Calculations on YAu2Si2 in I4/mmm (shear strain of +2.25% between the [110] and [001] directions) with HSE06 yield a N(E) within ~0.2 eV of E_F of 0.190 states/eV per atom, an energy relative to the unstrained structure of 2.100 meV/atom and a stress in shear of 1.618 GPa.

Calculations on Sn2PtS3Se3 in P3m1 (under 2 GPa pressure) with GW (G₀W₀@HSE06) yield a computed band gap of 0.88 eV.

With r²SCAN, we obtain for HfTi2N in Cmmm a N(E) within ~0.2 eV of E_F of 0.408 states/eV per atom, an average Fermi velocity of 3.798 10⁵ m/s, an isotropically averaged Drude plasma energy of 3.594 eV and a direction-averaged ρλ of 17.87 10⁻¹⁶ Ω m².

With DD-r2SCANH, we obtain for Rb2LiGaF6 in Fm-3m a computed band gap of 12.57 eV.